orthorhombic bismuth copper palladium sulfide BiCuPdS3 [P2_12_12_1, orthorhombic] / r2SCAN / λ (r2SCAN, 0.1 holes/atom) 0.49 / logarithmic average phonon frequency ω_log at 0.1 holes per atom in r2SCAN 11.4 meV / anisotropic Tc at a doping of 0.1 holes per atom (r2SCAN) 1.3 K / r2SCAN-calculated critical temperature for superconductivity at a hole doping level of 0.1 per atom 1.1 K
Ag2HgSnTe2S2 [C2] / r2SCAN / λ (r2SCAN, 0.1 holes/atom) 0.45 / logarithmic average phonon frequency ω_log at 0.1 holes per atom in r2SCAN 5.9 meV / anisotropic Tc at a doping of 0.1 holes per atom (r2SCAN) 0.5 K / r2SCAN-calculated critical temperature for superconductivity at a hole doping level of 0.1 per atom 0.4 K
Ge3As2P [C2/m] / r2SCAN / λ (r2SCAN, 0.1 holes/atom) 0.36 / logarithmic average phonon frequency ω_log at 0.1 holes per atom in r2SCAN 12.5 meV / anisotropic Tc at a doping of 0.1 holes per atom (r2SCAN) 0.3 K / r2SCAN-calculated critical temperature for superconductivity at a hole doping level of 0.1 per atom 0.3 K
wurtzite-stannite Cu2HgGeS4 [Pmn2_1, orthorhombic] / r2SCAN / λ (r2SCAN, 0.1 holes/atom) 0.21 / logarithmic average phonon frequency ω_log at 0.1 holes per atom in r2SCAN 13.1 meV / anisotropic Tc at a doping of 0.1 holes per atom (r2SCAN) 0.0 K / r2SCAN-calculated critical temperature for superconductivity at a hole doping level of 0.1 per atom 0.0 K
chalcopyrite cadmium silicon phosphide / r2SCAN / λ (r2SCAN, 0.1 holes/atom) 0.48 / logarithmic average phonon frequency ω_log at 0.1 holes per atom in r2SCAN 18.6 meV / anisotropic Tc at a doping of 0.1 holes per atom (r2SCAN) 2.0 K / r2SCAN-calculated critical temperature for superconductivity at a hole doping level of 0.1 per atom 1.7 K
tetragonal cadmium beryllium selenide Cd4BeSe5 [I-4, tetragonal] / r2SCAN / λ (r2SCAN, 0.1 holes/atom) 0.32 / logarithmic average phonon frequency ω_log at 0.1 holes per atom in r2SCAN 9.9 meV / anisotropic Tc at a doping of 0.1 holes per atom (r2SCAN) 0.0 K / r2SCAN-calculated critical temperature for superconductivity at a hole doping level of 0.1 per atom 0.0 K
tetragonal cadmium zinc telluride CdZnTe2 [I-42d, tetragonal] / r2SCAN / λ (r2SCAN, 0.1 holes/atom) 0.26 / logarithmic average phonon frequency ω_log at 0.1 holes per atom in r2SCAN 7.9 meV / anisotropic Tc at a doping of 0.1 holes per atom (r2SCAN) 0.0 K / r2SCAN-calculated critical temperature for superconductivity at a hole doping level of 0.1 per atom 0.0 K
monoclinic Ga2Te3 (digallium tritelluride) [Cc, monoclinic] / r2SCAN (remark: the doped crystal may be unstable) / λ (r2SCAN, 0.1 holes/atom) 0.60 / logarithmic average phonon frequency ω_log at 0.1 holes per atom in r2SCAN 4.5 meV / anisotropic Tc at a doping of 0.1 holes per atom (r2SCAN) 1.2 K / r2SCAN-calculated critical temperature for superconductivity at a hole doping level of 0.1 per atom 1.0 K
rhombohedral AgSeCN [R3m, rhombohedral] / r2SCAN / λ (r2SCAN, 0.1 holes/atom) 0.32 / logarithmic average phonon frequency ω_log at 0.1 holes per atom in r2SCAN 5.3 meV / anisotropic Tc at a doping of 0.1 holes per atom (r2SCAN) 0.0 K / r2SCAN-calculated critical temperature for superconductivity at a hole doping level of 0.1 per atom 0.0 K
2H β-copper thiocyanate / r2SCAN / λ (r2SCAN, 0.1 holes/atom) 0.17 / logarithmic average phonon frequency ω_log at 0.1 holes per atom in r2SCAN 14.1 meV / anisotropic Tc at a doping of 0.1 holes per atom (r2SCAN) 0.0 K / r2SCAN-calculated critical temperature for superconductivity at a hole doping level of 0.1 per atom 0.0 K
cubic magnesium zinc selenide Mg3ZnSe4 [P-43m, cubic] / r2SCAN / λ (r2SCAN, 0.1 holes/atom) 0.50 / logarithmic average phonon frequency ω_log at 0.1 holes per atom in r2SCAN 6.5 meV / anisotropic Tc at a doping of 0.1 holes per atom (r2SCAN) 0.7 K / r2SCAN-calculated critical temperature for superconductivity at a hole doping level of 0.1 per atom 0.7 K
orthorhombic gallium aluminum antimonide GaAl4Sb5 [Imm2, orthorhombic] / r2SCAN / λ (r2SCAN, 0.1 holes/atom) 0.36 / logarithmic average phonon frequency ω_log at 0.1 holes per atom in r2SCAN 14.4 meV / anisotropic Tc at a doping of 0.1 holes per atom (r2SCAN) 0.2 K / r2SCAN-calculated critical temperature for superconductivity at a hole doping level of 0.1 per atom 0.2 K
monoclinic Ag2HgSnTe3S [Cm, monoclinic] / r2SCAN / λ (r2SCAN, 0.1 holes/atom) 0.33 / logarithmic average phonon frequency ω_log at 0.1 holes per atom in r2SCAN 5.3 meV / anisotropic Tc at a doping of 0.1 holes per atom (r2SCAN) 0.0 K / r2SCAN-calculated critical temperature for superconductivity at a hole doping level of 0.1 per atom 0.0 K
PbBi4Te7 [P-3m1] / r2SCAN / λ (r2SCAN, 0.1 holes/atom) 0.57 / logarithmic average phonon frequency ω_log at 0.1 holes per atom in r2SCAN 5.6 meV / anisotropic Tc at a doping of 0.1 holes per atom (r2SCAN) 1.2 K / r2SCAN-calculated critical temperature for superconductivity at a hole doping level of 0.1 per atom 1.1 K
trigonal calcium beryllium arsenide CaBe2As2 [P-3m1, trigonal] / r2SCAN / λ (r2SCAN, 0.1 holes/atom) 0.40 / logarithmic average phonon frequency ω_log at 0.1 holes per atom in r2SCAN 23.9 meV / anisotropic Tc at a doping of 0.1 holes per atom (r2SCAN) 1.0 K / r2SCAN-calculated critical temperature for superconductivity at a hole doping level of 0.1 per atom 0.9 K
orthorhombic CdZn4Te4S [Imm2, orthorhombic] / r2SCAN / λ (r2SCAN, 0.1 holes/atom) 0.30 / logarithmic average phonon frequency ω_log at 0.1 holes per atom in r2SCAN 9.2 meV / anisotropic Tc at a doping of 0.1 holes per atom (r2SCAN) 0.0 K / r2SCAN-calculated critical temperature for superconductivity at a hole doping level of 0.1 per atom 0.0 K
tetragonal AgIn3As2Te2 [P-4m2, tetragonal] / r2SCAN / λ (r2SCAN, 0.1 holes/atom) 0.18 / logarithmic average phonon frequency ω_log at 0.1 holes per atom in r2SCAN 6.9 meV / anisotropic Tc at a doping of 0.1 holes per atom (r2SCAN) 0.0 K / r2SCAN-calculated critical temperature for superconductivity at a hole doping level of 0.1 per atom 0.0 K
orthorhombic scandium indium telluride ScInTe3 [Cmc2_1, orthorhombic] / r2SCAN / λ (r2SCAN, 0.1 holes/atom) 0.30 / logarithmic average phonon frequency ω_log at 0.1 holes per atom in r2SCAN 6.9 meV / anisotropic Tc at a doping of 0.1 holes per atom (r2SCAN) 0.0 K / r2SCAN-calculated critical temperature for superconductivity at a hole doping level of 0.1 per atom 0.0 K
BaAg2SnS4 [I222] / r2SCAN / λ (r2SCAN, 0.1 holes/atom) 1.04 / logarithmic average phonon frequency ω_log at 0.1 holes per atom in r2SCAN 3.8 meV / anisotropic Tc at a doping of 0.1 holes per atom (r2SCAN) 3.5 K / r2SCAN-calculated critical temperature for superconductivity at a hole doping level of 0.1 per atom 3.0 K
Ag2ZnSnTe4 [I-4] / r2SCAN / λ (r2SCAN, 0.1 holes/atom) 0.31 / logarithmic average phonon frequency ω_log at 0.1 holes per atom in r2SCAN 6.3 meV / anisotropic Tc at a doping of 0.1 holes per atom (r2SCAN) 0.0 K / r2SCAN-calculated critical temperature for superconductivity at a hole doping level of 0.1 per atom 0.0 K
chalcopyrite zinc tin phosphide / r2SCAN / λ (r2SCAN, 0.1 holes/atom) 0.25 / logarithmic average phonon frequency ω_log at 0.1 holes per atom in r2SCAN 16.6 meV / anisotropic Tc at a doping of 0.1 holes per atom (r2SCAN) 0.0 K / r2SCAN-calculated critical temperature for superconductivity at a hole doping level of 0.1 per atom 0.0 K
BaZnSbF [P4/nmm] / r2SCAN / λ (r2SCAN, 0.1 holes/atom) 0.77 / logarithmic average phonon frequency ω_log at 0.1 holes per atom in r2SCAN 6.2 meV / anisotropic Tc at a doping of 0.1 holes per atom (r2SCAN) 3.4 K / r2SCAN-calculated critical temperature for superconductivity at a hole doping level of 0.1 per atom 2.9 K
CdSnGeAsP [P1] / r2SCAN / λ (r2SCAN, 0.1 holes/atom) 0.31 / logarithmic average phonon frequency ω_log at 0.1 holes per atom in r2SCAN 11.2 meV / anisotropic Tc at a doping of 0.1 holes per atom (r2SCAN) 0.0 K / r2SCAN-calculated critical temperature for superconductivity at a hole doping level of 0.1 per atom 0.0 K